[DFT-LDA] 2H-vanadium(IV) sulfide: magnetization M = 0.0 μ_B/atom
[r2SCAN meta-GGA] Si3Ge5 (space group #215): a-axis length = 5.576 Å, mass density = 4.285 g/cc, average nearest-neighbor distance = 2.410 Å
[MACE-MPA-0 (machine-learned potential)] Ni2Cu3 (space group #71), -1% biaxial strain in the (100) plane: average volume per atom = 11 A^3/atom
[HSE06+D3(BJ)] SbAs5S3Se6 (space group #8), +3% uniaxial strain along [100], other dimensions held: computed bandgap energy = 0.9 eV
[HSE06 hybrid DFT] MgNi2Ga (space group #221) (remark: doubtful: it includes the strain energy of another functional's geometry): configurational energy (Fm-3m ordering taken as zero) = 4.612 meV per atom
[r2SCAN meta-GGA] potassium hexabromotellurate(IV) (space group #87): heat of formation = -1.3 eV per atom
[PBEsol+DMFT] Cu2NiSn (space group #123): largest persistent d-electron local moment in the paramagnet = 0.060 Bohr magnetons, maximum short-time (τ = 0) d-shell moment = 0.938 Bohr magnetons, QP mass enhancement = 1.172
[HSE06 hybrid DFT] AgLi2AcBi2 (space group #164), on the lattice of NaLi2AcBi2: computed bandgap energy = 0.6 eV